Simulation summary

compound & space group & theory & result \\
\hline
Ti$_{2}$TaZn$_{2}$ & I4/mmm, tetragonal & r2SCAN meta-GGA & Zn–Zn nearest-neighbor distance 2.62 Å; distance between the nearest titanium and zinc atoms 2.79 Å; Ta–Ta nearest-neighbor distance 2.81 Å \\
Rh$_{5}$Zn$_{2}$GeB$_{2}$ & P4/mbm, tetragonal & r2SCAN meta-GGA & reflectivity at 450 nm 46 %; reflectivity at 550 nm 49 %; reflectivity at 633 nm 51 %; reflectivity at 650 nm 51 % \\
Zr$_{2}$Pd$_{2}$Sn & P4/mbm, tetragonal & r2SCAN meta-GGA & plasma frequency ω$_{p}$ 3.72 eV; rms Fermi velocity ⟨v_F²⟩^(1/2) 4.41 ×10⁵ m/s; ρ·λ 16.8 ×10⁻¹⁶ Ω m²; lowest Drude plasma frequency 2.83 eV; highest plasma frequency ω$_{p}$ in any direction 5.06 eV; resistivity–mean free path product along the best axis 9.93 ×10⁻¹⁶ Ω m² \\
Cu$_{2}$Mn$_{2}$O$_{7}$ & Fdd2, orthorhombic & HSE06 hybrid DFT & calculated band gap 2.33 eV \\